First-principles data

At the r2SCAN level, Mo2ScW (space group #44) shows a mean Bader basin volume (Sc) of 10.1 Å³, a mean Bader basin volume (W) of 20.0 Å³ and a mean Bader basin volume (Mo) of 18.3 Å³.
At the r2SCAN level, KTl2InF6 (space group I4/m) shows a mean Bader basin volume (K) of 18.0 Å³, a mean Bader basin volume (Tl) of 30.3 Å³, a mean Bader basin volume (In) of 11.0 Å³ and a mean Bader basin volume (F) of 15.8 Å³.
According to r2SCAN, AlCo2Ga (space group #225) has a mean Bader basin volume (Co) of 14.6 Å³, a mean Bader basin volume (Ga) of 11.7 Å³ and a mean Bader basin volume (Al) of 5.1 Å³.
At the r2SCAN level, Pd4Ga (space group Fdd2) shows a mean Bader basin volume (Pd) of 15.7 Å³ and a mean Bader basin volume (Ga) of 11.9 Å³.
According to r2SCAN, CTiW (space group #14) has a mean Bader basin volume (Ti) of 9.4 Å³, a mean Bader basin volume (W) of 17.5 Å³ and a mean Bader basin volume (C) of 10.5 Å³.
According to r2SCAN, CuNb3Se6 (space group #193) has a mean Bader basin volume (Cu) of 12.0 Å³, a mean Bader basin volume (Nb) of 14.2 Å³ and a mean Bader basin volume (Se) of 25.0 Å³.
At the r2SCAN+rVV10 level, CdMgSSe (space group #156) shows a mean Bader basin volume (Mg) of 6.6 Å³, a mean Bader basin volume (Cd) of 20.8 Å³, a mean Bader basin volume (Se) of 42.0 Å³ and a mean Bader basin volume (S) of 32.5 Å³.
At the r2SCAN+U+rVV10 level, 1T-Cl2V shows a mean Bader basin volume (V) of 11.2 Å³ and a mean Bader basin volume (Cl) of 26.7 Å³.